PBEsol gives the (112) face of orthorhombic Y<sub>2</sub>Pd (Pnma) a workfunction of 3.4 eV.

RPBE gives the (114) face of tetragonal ThPd<sub>5</sub>Cd<sub>2</sub> (P4/mmm) a workfunction of 4.0 eV.

PBEsol gives the (010) face of monoclinic TaNb<sub>3</sub>N<sub>5</sub> (Cm) a workfunction of 3.3 eV.

r²SCAN+rVV10 gives the (101) face of monoclinic Rh<sub>5</sub>In<sub>4</sub>Al (C2/m) a workfunction of 4.7 eV.